Calculations on AlNbO4 in P2/c with DFT (PBEsol) yield an electron effective mass of 1.34 electron masses. With optB88-vdW, we obtain for TaNb2Ag6In3 in Cmmm (remark: doubtful: it includes the strain energy of another functional's geometry) a formation energy of 0.22 eV per atom. Calculations on BAl2N3 in Cmc2_1 with HSE06+BSE yield a refractive index at 589 nm with excitons of 2.171. With mBJ, we obtain for Mg2AgGaSe4 in I-42m a calculated smallest direct gap of 2.607 eV. With HISS, we obtain for NiAs-type NbS (ε = +2% along [1-100], all other strain components zero) a calculated band gap of 0.00 eV. With DFT (PBEsol), we obtain for Lu4Ti2MgZnN2 in I4/mmm a volume of 17.7 Å³ per atom. With SevenNet-0 (machine-learned potential), we obtain for Sr3Ca3SiS8 in R-3m an elastic constant C44 of 32.56 GPa, a Poisson's ratio (Hill average) of 0.272, a longitudinal speed of sound in a polycrystal of 5.597 km/s, a transverse speed of sound in a polycrystal of 3.131 km/s and an elastic Debye temperature of 352.0 K. With DFT (PBEsol), we obtain for InGa2PAs2 in Cm a formation energy of -0.28 eV per atom.